DFT results

With LAK + Boltzmann transport, we obtain for Si-terminated fluorite CoSi2(100) roughened by a half-monolayer strip of its own atoms between two straight steps (steps spaced roughly 15.0 Å apart, supercell area A = 113 Å²) (remark: the same calculation in r2SCAN missed its lab check on pure metals; the bare face reconstructs in this cell) a diffusivity of surface scattering, 1 - p (0 if perfectly specular) of 0.456, a direction-averaged (ρ − ρ_bulk)·d per surface of a thick film of 7.42 μΩ cm nm, a Δρ·d per surface (thick-film limit, current along [011], parallel to the steps) of 3.53 μΩ cm nm and a thickness times the resistivity added by one surface of a thick film, for current crossing the steps along [01-1] of 11.25 μΩ cm nm.
With ωB97X-D3(BJ), we obtain for the MoH(O)F3···SiF(NH2)3 product complex formed from MoOF4 and SiH(NH2)3 in the gas phase (singlet; second reactant: a molecular model of a hydride on nitride; surface modeled: silicon nitride) a Si–F distance (bond formed in the reaction) of 1.60 Å and a Mayer bond order for the silicon–fluorine bond established in the course of the reaction of 1.13.
With transition-state theory on optB88-vdW//r2SCAN+rVV10 (no better than guessing on published processes), we obtain for the initial uptake of tricarbonyl(trimethylenemethane)ruthenium after the inhibitor benzaldehyde (100 Pa; a full layer wherever it stays) on clean Ru(0001) vs. SiOCH modelled as methylated a-SiO2 with 2.8 Si-CH3/nm² and 1.4 OH/nm² (precursor pressure of 10 Pa) (remark: r2SCAN+rVV10 missed its lab check on sticking probabilities; first steps on ideal surfaces, not a film's selectivity; one patch of a glass that a learned potential made; the slab may have a lower form; this approach missed its lab check on selectivity; uptake on Ru(0001) may be too high; uptake on SiOCH is rough) a base-10 logarithm of the uptake rate on Ru(0001) relative to SiOCH at 150 °C of -7.2.
Calculations on Re on Cu's site in CuAl2 in I4/mcm with RPBE (remark: not checked against measurements) yield a formation energy relative to the most stable Re site in the extreme Cu-rich limit, where a native defect has zero formation energy of 0.00 eV, a formation energy relative to the most stable Re site in the extreme Al-rich limit, where a native defect has zero formation energy of 0.00 eV and a relative formation energy of Re (most stable site = 0) at chemical potentials midway between the two limits of 0.00 eV.
With ωB97M-V/SMD//B3LYP-D4, we obtain for the first transition state in the aqueous cleavage of the Si-O bond of Si(OH)3-OSO2OH (a cluster model of SiO2 in sulfuric acid) by water (helped by H3PO4) (3 further explicit waters, etchant at 1 mol/L, associative path; at this point: Si-O forms) a Wiberg bond index of the Si–O bond to the leaving group of 0.60, an IAO partial charge of the central Si of 1.91 e, an IAO charge q(O) of the leaving atom of -0.95 e and a Si-O Wiberg bond order (forming bond) of 0.19.
Calculations on the reaction Al(CH2CHCH2)I2* → Al(CH2CHCH2)I* + I* on Al/Ir-terminated IrAl(110) with rev-vdW-DF2 yield an aluminum-iodine distance in the activated complex (bond being broken) of 3.59 Å, a ν_imag of the transition state (magnitude, slab frozen) of 28 1/cm, a total net Bader charge of the adsorbed species in the TS geometry of 0.25 e and a zero-point energy contribution to the forward activation barrier of 0.00 eV.
With LDA, we obtain for Sc-doped layered hexagonal GaN (16.7% of cation sites, layers held flat) (0% biaxial strain relative to the wurtzite phase's (0001) plane, one Ga40Sc8N48 SQS cell) (remark: not checked against measurements) a relative energy with respect to the wurtzite film of 443.6 meV per formula unit.
With LAK on r2SCAN geometries, we obtain for an O atom (bonded to 1 In, 1 Ga and 2 Zn; 3.01 Å from the defect) at interstitial H (charge -1; as a hydroxyl; nearest metals Zn at 2.4 Å, In at 2.6 Å, In at 3.0 Å, Ga at 3.2 Å and Ga at 3.2 Å) in low-density a-InGaZnO4 model with ρ = 5.24 g·cm⁻³ (remark: such values missed their lab check; a learned potential made the glass; metals trap two of the electrons, and in HSE06 such forms are almost never as stable as charge +1; includes a lasting rearrangement of the glass; the sign means little, as η is near 1) a ¹⁷O quadrupole coupling constant (C_Q) of -2.31 MHz.
Calculations on the aqueous cleavage of the Ge-Si bond of Ge(SiH3)2(OH)-SiH3 (a cluster model of SiGe) by HF (3 further explicit waters, etchant at 1 mol/L, direct path with no adduct) with LC-ωPBE-D3(BJ)/SMD//B3LYP-D4 (remark: this method missed its lab check) yield a ΔG(separated reactants → reactant complex) at 25 °C of 16.3 kJ mol⁻¹, a relative Gibbs energy of the TS at 25 °C (Ge-F formation, Ge-Si cleavage and 2 H transfers, separated reactants = 0) of 169.2 kJ mol⁻¹ and a relative Gibbs energy of the post-reaction complex (25 °C, separated reactants as zero) of 0.2 kJ mol⁻¹.
With DD-PBE0, we obtain for the nitrogen-on-oxygen substitutional defect in amorphous indium-gallium-zinc oxide (In:Ga:Zn molar ratio of 4:2:3) (at the oxygen site whose three bonds to indium measured 2.07, 2.10 and 2.17 Å before defect formation) (remark: a learned potential made the glass; not checked against measurements, and a related check on crystals missed; one site in one model) a (+/-) thermodynamic transition level below the conduction band edge of 0.82 eV and a (+/-) thermodynamic transition level above the valence band edge of 2.24 eV.
Calculations on Ru replacing Mo in MoSi2 in I4/mmm, #139 with RPBE on r2SCAN geometries (remark: not checked against measurements; may not be converged with the cell's size) yield a Ru impurity formation energy, referenced to bulk Ru and bulk Mo of 0.53 eV.
Calculations on an isolated pair of neutral He and Ge atoms (lowest electronic state found, relative to the separate atoms) with scalar-relativistic CCSD(T) (remark: not checked against measurements) yield an E_int at R = 0.07 Å of 7811.9 eV, an E_int at R = 0.1 Å of 4582.5 eV, an E_int at R = 0.125 Å of 3201.3 eV, an E_int at R = 0.15 Å of 2336.0 eV, an E_int at R = 0.2 Å of 1339.8 eV and an E_int at R = 0.25 Å of 823.5 eV.
Calculations on RuCp2 adsorbed on bare In0.5Ga0.5As(110) (molecular adsorbate, areal density 0.69 nm⁻²) with HSE06-D3//r2SCAN+rVV10 (remark: the same calculation in r2SCAN+rVV10 missed its lab check; the alloy is an ordered stand-in) yield an adsorption energy, defined as E(adsorbate/surface) − E(surface) − E(free adsorbate) of -0.93 eV.
Calculations on interstitial Mg in 2H-MoSe2 in P63/mmc (in the growth that favours it most, with chemical potentials relative to the elements of -1.81 eV for Mg) with r2SCAN+rVV10 with HSE06 band edges (remark: a lower state may be missing; not checked against measurements) yield a formation energy in the +2 charge state with the Fermi level at the valence band maximum of 0.63 eV, a formation energy in the +1 charge state with the Fermi level at the valence band maximum of 1.75 eV, a formation energy in the 0 charge state with the Fermi level at the valence band maximum of 3.06 eV and a defect formation energy with EF halfway between the VBM and CBM of 2.02 eV.
Calculations on the reaction C2H3O2* + H2 → AcOH + H* at a full inhibitor layer of acetic acid (bound by AcOH + OH* → C2H3O2* + H2O; 3.4 per nm²) on amorphous SiO2 film surface with an areal OH density of 4.1/nm² (1.45 nm² supercell) with r2SCAN+rVV10 (remark: this method missed its lab check on layers' densities and losses; one patch of a glass that a learned potential made; the slab has a lower form) yield a transition-state energy relative to the adsorbed state of 1.68 eV, an ETS relative to the separated reactants of 1.58 eV, a reaction energy from the separated reactants to the adsorbed products of 0.66 eV, a reaction energy from the separated reactants to the separated products of 1.15 eV and a by-product desorption energy of 0.49 eV.
With CCSD(T)//ωB97X-D3(BJ), we obtain for the electron-attachment-induced fragmentation of vapor-phase CCl3I into CCl2I⁻ and neutral Cl (remark: not checked against measurements) a minimum energy thermochemically required for the reaction at 0 K of 0.63 eV.